HSE06+D3(BJ) gives Cl on the I site (next to 3 Mg) in Mg2VI6 in P-1, triclinic (1-in-24 replacement) a substitution energy E_sub of -0.67 eV.
HSE06 hybrid DFT predicts that I on the S site (3-fold site) in marrite (AgPbAsS3) (1-in-12 replacement) (remark: doubtful: it includes the strain energy of another functional's geometry) has a substitution energy E_sub of 0.74 eV.
PET-OMat-S (machine-learned potential) predicts that Pt on the Ni site in Mg5Ni in P-62m, hexagonal (1-in-6 replacement) has a substitution energy E_sub of -1.94 eV.
N12 gives Ni on the Cu site in orthorhombic copper germanate in Pmma, orthorhombic (1-in-6 replacement) (remark: not the ground state; doubtful: it includes the strain energy of another functional's geometry) a substitution energy E_sub of 0.12 eV.
DFT (PBEsol) gives Sb on the Sn site in Na2CoSnO4 in P2/m, monoclinic (1-in-4 replacement) a substitution energy E_sub of 1.23 eV.
r2SCAN+SOC predicts that Te substituting for As in In4PAsSb2 in Amm2 (1 in 4) (remark: doubtful) has a substitution energy E_sub of 0.31 eV.
MACE-MPA-0 (machine-learned potential) gives Zn on the Pt site in ThPt4Ge12 in Im-3, cubic (1-in-8 replacement) a substitution energy E_sub of 2.10 eV.
HSE06 hybrid DFT gives Ti substituting for Sc in Fr2RbScF6 in Fm-3m (1 in 4) (remark: doubtful: it includes the strain energy of another functional's geometry) a substitution energy E_sub of 2.02 eV.
PET-OMat-S (machine-learned potential) predicts that S on the N site in SrNbNO2 in Ima2, orthorhombic (1-in-6 replacement) has a substitution energy E_sub of 0.27 eV.
PET-OMAD-S (machine-learned potential) predicts that Zr on the La site (20-fold site) in La3Pt8Ni in R-3m, rhombohedral (1-in-12 replacement) has a substitution energy E_sub of 1.50 eV.
PET-OMat-S (machine-learned potential) gives Ga on the Ge site in GeSi5 in Amm2, orthorhombic (1-in-12 replacement) a substitution energy E_sub of 0.29 eV.
HSE06 hybrid DFT gives N substituting for O in YAuOSe in Cmme (1 in 8) (remark: doubtful: it includes the strain energy of another functional's geometry) a substitution energy E_sub of 5.02 eV.
r2SCAN+D3(BJ) predicts that Cd on the Se site (site 2 of 3) in HfSe3 (hafnium triselenide) in P21/m, monoclinic (1-in-24 replacement) has a substitution energy E_sub of 0.14 eV.
HSE06 hybrid DFT predicts that In substituting for Cd in Ag2CdSnSe4 in Pm (1 in 4) (remark: doubtful: it includes the strain energy of another functional's geometry) has a substitution energy E_sub of -0.47 eV.
r2SCAN+D3(BJ) predicts that Re on the Si site in orthorhombic silicon diselenide in Ibam, orthorhombic (1-in-16 replacement) has a substitution energy E_sub of 2.87 eV.
r2SCAN+SOC gives Zr on the Ta site in TaNbNi2Al4 in Cm, monoclinic (1-in-4 replacement) (remark: doubtful: it includes the strain energy of another functional's geometry) a substitution energy E_sub of -0.83 eV.
r2SCAN meta-GGA gives Al substituting for Zn (4-fold site) in LaZn3N3 in P63/mmc (1 in 18) a substitution energy E_sub of -1.47 eV.
BLYP predicts that Ag on the Ca site in CaO (calcium oxide) (1-in-27 replacement) (remark: doubtful: it includes the strain energy of another functional's geometry) has a substitution energy E_sub of 6.48 eV.
r2SCAN+SOC predicts that Ti substituting for Hf (site 3 of 5) in Hf5ZrC3N3 in P3m1 (1 in 15) (remark: doubtful: it includes the strain energy of another functional's geometry) has a substitution energy E_sub of 0.41 eV.
r2SCAN meta-GGA gives Al on the Ge site (site 3 of 5) in SnGe5S3Te3 in P1, triclinic (1-in-10 replacement) (remark: doubtful: it includes the strain energy of another functional's geometry) a substitution energy E_sub of -0.48 eV.
DFT (PBEsol) predicts that W on the Mo site (site 2 of 2) in Mo2Ir5Pt in Amm2, orthorhombic (1-in-8 replacement) has a substitution energy E_sub of -0.03 eV.
DFT (PBEsol) predicts that Ge on the N site (next to 3 Zr) in Zr3Si3N8 in R3, rhombohedral (1-in-16 replacement) has a substitution energy E_sub of 6.36 eV.
HSE06 hybrid DFT gives Rb substituting for Cs in CsKCl2F2 in I4mm (1 in 5) a substitution energy E_sub of -0.05 eV.
DFT-LDA predicts that Sn on the Ga site (site 1 of 2) in MnGa2S4 (manganese thiogallate) in I-4, tetragonal (1-in-10 replacement) (remark: doubtful: it includes the strain energy of another functional's geometry) has a substitution energy E_sub of 1.36 eV.
HSE06 hybrid DFT predicts that S on the O site (site 5 of 7) in Ba2Ti13O22 in Cmce, orthorhombic (1-in-44 replacement) (remark: doubtful: the cell isn't fully relaxed) has a substitution energy E_sub of 4.26 eV.
DFT (PBEsol) gives Ag on the Pd site (site 3 of 4) in TiPd9Al2 in P4/mmm, tetragonal (1-in-36 replacement) a substitution energy E_sub of 0.35 eV.
r2SCAN meta-GGA gives Cu on the Pd site in MgScPd4Ga2 in P4/mmm, tetragonal (1-in-16 replacement) a substitution energy E_sub of 1.09 eV.
r2SCAN+D3(BJ) predicts that Cl on the S site (site 1 of 6) in TaMoS3Te in Pm, monoclinic (1-in-12 replacement) has a substitution energy E_sub of 0.61 eV.
PBEsol+D3(BJ) predicts that Ge substituting for P in CsRbCd2P2 in P-3m1 (1 in 8) (remark: doubtful: it includes the strain energy of another functional's geometry) has a substitution energy E_sub of 1.30 eV.
PET-OMat-S (machine-learned potential) gives Ge on the Si site in Co2FeSi in Fm-3m, cubic (1-in-8 replacement) a substitution energy E_sub of 0.81 eV.
HSE06 hybrid DFT gives Si substituting for N (site 3 of 6) in ScAlN2 in Pm (1 in 12) (remark: doubtful: it includes the strain energy of another functional's geometry) a substitution energy E_sub of 8.37 eV.
HSE06 hybrid DFT gives O on the S site in Li6S2Se in C2/m, monoclinic (1-in-8 replacement) (remark: doubtful: it includes the strain energy of another functional's geometry) a substitution energy E_sub of -0.10 eV.